1. SrCaCu2Sb2 (space group P-3m1), substitutional platinum on the copper site, on 1 of 8 sublattice sites: PBE lattice constant a 4.503 Å, cell length c 8.653 Å, ⟨d⟩ from the doped site to its 3 NNs 2.663 Å, change in average atomic volume 0.712 %
2. NiRu (space group P4/mmm): PBEsol lattice constant a 2.559 Å, cell length c 3.640 Å, mass per unit volume 11.13 g/cm3, average nearest-neighbor distance 2.559 Å, shortest interatomic contact 2.559 Å
3. ordered Hf0.25Zr0.75O2 (space group P-4m2): PBEsol lattice constant a 3.578 Å, cell length c 10.33 Å
4. copper, (001) slab, thickness: approx. 11 Å: PBEsol lattice constant a 2.530 Å, average nearest-neighbor distance 2.501 Å, height difference Δz between the highest and lowest atoms 8.820 Å